LaAg3(CN)6·3H2O in P63/mcm | r²SCAN+rVV10 | nearest neighbours (O–H) 0.97 Å | nearest neighbours (C–N) 1.16 Å | nearest neighbours (Ag–C) 2.04 Å | nearest neighbours (La–O) 2.48 Å
Rb4AuHBr2 in P2/m | r²SCAN+rVV10 | nearest neighbours (Rb–H) 3.21 Å | nearest neighbours (Rb–Br) 3.34 Å | nearest neighbours (Rb–Au) 3.36 Å